amorphous In-Zn oxide (In:Zn = 2:1), Zn atom (neighbours O at 1.92, 1.94, 1.96 and 2.09 Å; nearest metal Zn at 2.97 Å; 2.47 Å from the defect) at interstitial H (charge +1; as a hydroxyl; nearest metals Zn at 2.4 Å, Zn at 2.5 Å, Zn at 2.5 Å, In at 2.8 Å and Zn at 2.9 Å); LAK ΔSCF on r2SCAN geometries (remark: not checked against measurements; a learned potential made the glass; without the cell's charged background, about 0.2 eV higher per unit of positive charge); core-level Zn 2p binding-energy shift (relative to its element's mean in the defect-free film) 0.25 eV
amorphous Ga-Zn oxide (Ga:Zn = 1:2), Zn atom (neighbours O at 1.89, 1.97, 2.01 and 2.02 Å; nearest metal Zn at 2.80 Å; 3.1 Å from the defect) at interstitial H (charge +1; as a hydroxyl; nearest metals Ga at 2.4 Å, Zn at 2.4 Å, Zn at 2.5 Å, Zn at 2.9 Å and Zn at 3.0 Å); HSE06 ΔSCF on r2SCAN geometries (remark: not checked against measurements; a learned potential made the glass; includes a lasting rearrangement of the glass; without the cell's charged background, about 0.2 eV higher per unit of positive charge); core-level Zn 2p binding-energy shift (relative to its element's mean in the defect-free film) -0.01 eV